Task: estimate the transition-state theory on rev-vdW-DF2//r²SCAN+rVV10 (no better than guessing on published processes) result for the initial uptake of bis(ethylcyclopentadienyl)ruthenium after the inhibitor butylphosphonic acid (100 Pa; a layer with a one-molecule gap in each cell wherever it stays, which leaves SiOCH with none) on Cu2O(100) with 5.6 bridging OH per nm² (a model of copper's native oxide) versus methylated amorphous SiO2 (a model of SiOCH), with 2.8 Si-CH3 and 1.4 OH per nm² (precursor at 10 Pa) (remark: this method missed its lab check on sticking probabilities; first steps on ideal surfaces, not a film's selectivity; one patch of a glass that a learned potential made; the limits are for a further step that takes 1 s or no time; the slab may have a lower form; this approach missed its lab check on selectivity; uptake on SiOCH may be too high; uptake on oxidised Cu is rough).
Answer: log₁₀ of uptake rate on oxidized Cu over SiOCH (lower limit, 150 °C) -19.5 and upper bound on log10(r$_{ox}$-Cu/r_SiOCH) at 150 °C -16.6